DFT results

Crystal; System; Functional; Remark; log10 of the site-normalized net reaction rate in s⁻¹ at 150 °C, with competing channels neglected; log10 of the site-normalized net reaction rate in s⁻¹ at 250 °C, with competing channels neglected; log10 of the site-normalized net reaction rate in s⁻¹ at 350 °C, with competing channels neglected
amorphous SiO2 with 4.1 OH/nm²; "reaction O-H* + Ta(NMe2)5 → O-Ta(NMe2)4* + HNMe2 (Ta(NMe2)5 = pentakis(dimethylamido)tantalum) at a full inhibitor layer of (dimethylamino)trimethylsilane (bound by SiMe3(NMe2) + H* → SiC3H9* + C2H7N; 2.8 per nm²), less one molecule per cell,, 1.45 nm² cell, gas at 10 Pa"; transition-state theory on HSE06-D3(BJ)//r²SCAN+rVV10; "not checked against measurements; one patch of a glass that a learned potential made; the slab has a lower form; with estimated vibrations"; -5.4; -5.3; -5.1